Simulation summary

GdRhIn2 [Cmcm] by r2SCAN meta-GGA → electronic density of states at the Fermi level N(E<sub>F</sub>) 0.49 per eV per atom
LaNiAuSi<sub>2</sub> [I-4m2] by r2SCAN meta-GGA → electronic density of states at the Fermi level N(E<sub>F</sub>) 0.43 per eV per atom
YbMn<sub>4</sub>Cm<sub>3</sub>O<sub>12</sub> [Pm] by r2SCAN+U → electronic density of states at the Fermi level N(E<sub>F</sub>) 0.22 per eV per atom
Sr<sub>12</sub>MgZn<sub>5</sub> [Immm] by r2SCAN meta-GGA → electronic density of states at the Fermi level N(E<sub>F</sub>) 0.78 per eV per atom